DFT results

HSE06 on r2SCAN geometries predicts that an O atom (bonded to 1 Ga and 2 Zn; 3.22 Å from the defect) at interstitial H (charge -1; as a hydroxyl; nearest metals Ga at 2.4 Å, Ga at 2.5 Å, Zn at 2.8 Å, Ga at 2.8 Å and Zn at 3.3 Å) in amorphous oxide of Ga and Zn in the atomic ratio 1:2 (remark: such values missed their lab check; a learned potential made the glass; it may ionize in a larger cell; metals trap two of the electrons, and in HSE06 such forms are almost never as stable as charge +1; includes a lasting rearrangement of the glass) has a quadrupole coupling C_Q of ¹⁷O of 4.96 MHz.
r2SCAN gives an O atom (bonded to 3 Ga; 3.75 Å from the defect) at interstitial H (charge +1; as a hydroxyl; nearest metals Ga at 2.3 Å, Ga at 2.3 Å, Ga at 2.5 Å, Ga at 3.3 Å and Ga at 3.3 Å) in amorphous Ga-Zn oxide (Ga:Zn = 5:1) (remark: such values missed their lab check; a learned potential made the glass) a quadrupole coupling C_Q of ¹⁷O of 4.56 MHz and a field-gradient asymmetry η of 0.66.
HSE06 on r2SCAN geometries predicts that an O atom (neighbours Ga at 1.90 Å (which has 4 O), Ga at 1.91 Å (4 O), Ga at 1.93 Å (4 O); 2.78 Å from the defect) at an O vacancy (charge 0; the missing O was bonded to 2 Ga and 1 Zn; nearest metals Ga at 1.7 Å, Zn at 1.7 Å, Ga at 2.4 Å, Ga at 3.2 Å and Ga at 3.5 Å) in amorphous oxide of Ga and Zn in the atomic ratio 2:1 (remark: such values missed their lab check; a learned potential made the glass) has a quadrupole coupling C_Q of ¹⁷O of 6.33 MHz and a field-gradient asymmetry η of 0.15.
LAK on r2SCAN geometries predicts that an O atom (bonded to 2 Ga and 1 Zn; 2.53 Å from the defect) at an O vacancy (charge 0; the missing O was bonded to 1 Ga and 3 Zn; nearest metals Zn at 1.5 Å, Zn at 1.6 Å, Zn at 1.9 Å, Ga at 1.9 Å and Zn at 3.7 Å) in amorphous oxide of Ga and Zn in the atomic ratio 1:1 (remark: such values missed their lab check; a learned potential made the glass) has a quadrupole coupling C_Q of ¹⁷O of -4.89 MHz.
r2SCAN gives an O atom (of a hydroxyl; neighbours Zn at 1.98 Å (which has 4 O), In at 2.21 Å (3 O); H at 0.980 Å; 0.98 Å from the defect) at interstitial H (charge -1; as a hydroxyl; nearest metals Zn at 2.4 Å, In at 2.5 Å, Zn at 2.6 Å, In at 2.8 Å and In at 3.1 Å) in amorphous oxide of In and Zn in the atomic ratio 2:1 (remark: such values missed their lab check; a learned potential made the glass; metals trap two of the electrons, and in HSE06 such forms are almost never as stable as charge +1; includes a lasting rearrangement of the glass) a quadrupole coupling C_Q of ¹⁷O of -5.46 MHz and a field-gradient asymmetry η of 0.75.
LAK on r2SCAN geometries gives an O atom (bonded to 2 In, 1 Ga and 1 Zn at 1.94 to 2.27 Å) in amorphous In-Ga-Zn oxide (In:Ga:Zn = 3:1:1) (defect-free, quenched sample 7) (remark: such values missed their lab check; a learned potential made the glass; the sign means little, as η is near 1) a quadrupole coupling C_Q of ¹⁷O of 1.85 MHz.
LAK on r2SCAN geometries gives an O atom (bonded to 3 In; 2.94 Å from the defect) at an O vacancy holding two H (charge 0; as two H on metals; the missing O was bonded to 3 In and 1 Ga; nearest metals Ga at 1.9 Å, In at 2.3 Å, In at 2.4 Å, In at 2.8 Å and Zn at 3.3 Å) in underdense amorphous InGaZnO4 of density 5.53 g/cm³ (remark: such values missed their lab check; a learned potential made the glass; includes a lasting rearrangement of the glass) a quadrupole coupling C_Q of ¹⁷O of 5.11 MHz.
r2SCAN predicts that an O atom (bonded to 2 In and 1 Ga; 1.64 Å from the defect) at interstitial H (charge -1; as a hydroxyl; nearest metals Ga at 2.3 Å, Ga at 2.4 Å, In at 2.8 Å, In at 3.0 Å and In at 3.1 Å) in amorphous oxide of In and Ga in the atomic ratio 3:1 (remark: such values missed their lab check; a learned potential made the glass; it may ionize in a larger cell; metals trap two of the electrons, and in HSE06 such forms are almost never as stable as charge +1) has a quadrupole coupling C_Q of ¹⁷O of 3.53 MHz and a field-gradient asymmetry η of 0.77.
r2SCAN with semicore states predicts that an O atom (bonded to 1 In and 3 Zn at 1.99 to 2.21 Å) in amorphous In-Ga-Zn oxide (In:Ga:Zn = 1:1:4) (defect-free, quenched sample 6) (remark: such values missed their lab check; a learned potential made the glass) has a quadrupole coupling C_Q of ¹⁷O of -2.73 MHz.
LAK on r2SCAN geometries predicts that an O atom (bonded to 1 In and 3 Zn; to 2 In and 2 Zn without the defect; 1.55 Å from the defect) at an O vacancy with one H 3.3 Å away (charge -1; as H on metal; the missing O was bonded to 2 In and 2 Zn; the metals nearest to the vacant site are In at 1.6 Å, Zn at 1.8 Å, Zn at 2.0 Å, Zn at 2.3 Å and Zn at 3.6 Å) in amorphous phase of In-Ga-Zn-O with 5:1:6 cation stoichiometry (remark: such values missed their lab check; a learned potential made the glass; it may ionize in a larger cell; metals trap two of the electrons, and in HSE06 such forms are almost never as stable as charge +1) has a quadrupole coupling C_Q of ¹⁷O of -2.02 MHz.
r2SCAN gives an O atom (neighbours Ga at 1.90 Å (which has 4 O), In at 2.11 Å (5 O), In at 2.21 Å (6 O), Zn at 2.25 Å (5 O); 3.72 Å from the defect) at an O vacancy (charge 0; the missing O was bonded to 2 In, 1 Ga and 1 Zn; nearest metals Ga at 2.2 Å, Zn at 2.2 Å, In at 2.3 Å, In at 2.6 Å and In at 3.0 Å) in amorphous In-Ga-Zn oxide (In:Ga:Zn = 2:1:1) (remark: such values missed their lab check; a learned potential made the glass; includes a lasting rearrangement of the glass) a quadrupole coupling C_Q of ¹⁷O of 2.98 MHz and a field-gradient asymmetry η of 0.81.
LAK on r2SCAN geometries gives an O atom (bonded to 4 In at 2.06 to 2.31 Å) in In2O3 in the amorphous phase (non-defective cell, melt-quench realization 6) (remark: such values missed their lab check; a learned potential made the glass) a quadrupole coupling C_Q of ¹⁷O of 3.18 MHz.